First-principles data

We ran DFT (PBEsol) on NaSrCoH6 in F-43m, cubic and found that its Poisson's ratio (Hill average) is 0.241, its longitudinal speed of sound in a polycrystal is 4.958 km/s, its transverse speed of sound in a polycrystal is 2.897 km/s and its elastic Debye temperature is 439.4 K.
When Pt7Pd2 in P-62m, hexagonal is calculated with r2SCAN meta-GGA, the density of states within about 0.2 eV of the Fermi level is 1.781 states/eV per atom, the shear modulus (Hill average) is 27.64 GPa, the Young's modulus (Hill average) is 79.92 GPa, the elastic constant C11 is 294.9 GPa, the elastic constant C12 is 268.7 GPa and the elastic constant C13 is 158.0 GPa.
We ran HSE06 hybrid DFT on CsTlIn2Cl4 in P2/m, monoclinic (remark: doubtful) and found that its hole mass (harmonic mean over directions) is 1.298 m_e.
When Fe3CoPt4 in C2/m is calculated with DFT (PBEsol), the energy of formation is -0.18 eV per atom.
When Ti6CoNi in P-6m2 is calculated with MACE-MPA-0 (machine-learned potential), the volume is 15.5 Å³ per atom.
We ran HSE06 hybrid DFT on Mg5Be2Se3Te4 in R3m and found that its density is 3.876 g/cm³, its mean distance to the nearest neighbour is 2.528 Å, its lattice constant a is 4.227 Å, its lattice constant c is 73.67 Å and its mean distance from the Be site to its 4 nearest neighbours is 2.498 Å.
When KHF2 in P6_3/mmc, hexagonal is calculated with DFT (PBEsol), the shear modulus (Hill average) is 5.41 GPa, the Young's modulus (Hill average) is 15.06 GPa, the elastic constant C11 is 30.01 GPa, the elastic constant C12 is 15.92 GPa and the elastic constant C13 is 18.68 GPa.
We ran r2SCAN meta-GGA on MnPd3PtNi3 in P-4m2 (remark: doubtful) and found that its energy of formation is -0.13 eV per atom.
When CdHgZn3Se5 in Imm2, orthorhombic ((001) in-plane biaxial strain of +2%) is calculated with PBEsol+D3, the mean electron mass is 0.06 electron masses.
When NbMoSi2C4 in P3m1, trigonal (P3m1 site ordering, fraction of unlike pairs = 30%) is calculated with WC (remark: doubtful: the average over energy may be far from the value at the Fermi level itself, and can even change the other way), the density of states within about 0.4 eV of the Fermi level is 0.444 states/eV per atom.
When BeZnTe2 in Pm, monoclinic (Pm site ordering, fraction of unlike pairs = 58%) is calculated with DFT-LDA (remark: doubtful: it includes the strain energy of another functional's geometry), the energy relative to the Pna21 order is 6.713 meV/atom.
When Ru6CoSi7 in P4/mmm, tetragonal is calculated with DFT (PBEsol), the energy of formation is -0.68 eV per atom.
We ran r2SCAN-L on Mg3SnSeTe3 in R3m, rhombohedral (remark: doubtful: it includes the strain energy of another functional's geometry) and found that its energy of formation is -0.81 eV per atom.
When La3SnN2 in I4/mmm, tetragonal (pressure: 1 GPa) is calculated with DFT (PBEsol), the density of states within about 0.2 eV of the Fermi level is 0.582 states/eV per atom.
We ran evGW0@r2SCAN on SO2 in Aea2, orthorhombic (pressure: 2 GPa) and found that its calculated band gap is 6.44 eV.
We ran DFT (PBEsol) on Mg4ZnS5 in R3m, rhombohedral (under uniaxial strain of -1.5% in the [11-20] direction) and found that its hole mass (harmonic mean over directions) is 0.632 m_e, its energy relative to the unstrained cell is 0.985 meV/atom and its uniaxial stress, positive in tension is -0.914 GPa.